DFT-HSE06 predicts that tetragonal (P42/nmc) HfO2 with Ni on 3.12% of the cation sites and compensating vacancies on 1.56% of the O sites (stress-free, one quasi-random Hf31NiO63 cell) (remark: not checked against measurements; the tetragonal cell is distorted, and is tetragonal only on average; the cell is held, and may deform if free) has an orientationally averaged ε∞ of 4.41.